In2Al2PAs3 (P-4m2), -1% biaxial strain in the (110) plane
functional: HSE06
volume: 24.6 Å³ per atom